Computed values

HISS gives a Si dangling bond (backed by one Ge, one O and one Si) with As in place of the Si near the interface of HfO2/SiO2 on Si0.75Ge0.25(001) strained to Si (0.6 Å into the Si0.75Ge0.25 from interface 1, the upper (001) face of Si0.75Ge0.25 against SiO2) (remark: one site in one model; one charge is only metastable; the same calculation in HSE06 missed its lab check) a 0/-1 CTL relative to the Si0.75Ge0.25 VBM of 1.67 eV, a 0/-2 CTL relative to the Si0.75Ge0.25 VBM of 1.49 eV and a -1/-2 CTL relative to the Si0.75Ge0.25 VBM of 1.31 eV.